Calculated properties

ωB97M-V//r²SCAN+rVV10 gives the reaction O-H* + SiMe2(nBu)(NMe2) → O-SiMe2(nBu)* + HNMe2 (SiMe2(nBu)(NMe2) = butyl(dimethylamino)dimethylsilane) on amorphous SiO2 with 4.1 OH/nm² (cell footprint 1.45 nm²) (remark: r2SCAN+rVV10 missed its lab check on barriers; one patch of a glass that a learned potential made; the slab has a lower form) an activation barrier (from the adsorbed state) of 0.49 eV and a transition-state energy (relative to the separated reactants) of -0.68 eV.

r²SCAN+rVV10 predicts that the reaction H* + H* → H2(g) (recombinative desorption) at the two atoms of the upper terrace's last dimer (Si-H and Si-H) on otherwise adsorbate-free Si(001)-(2×1) slab containing rebonded SB steps (cell cross-section 4.73 nm² parallel to the surface) (remark: this method missed its lab check on barriers; the steps were kept buckled, though a level form with spins is lower in some methods) has an activation barrier of 2.44 eV and a reverse barrier (from the adsorbed products) of 0.50 eV.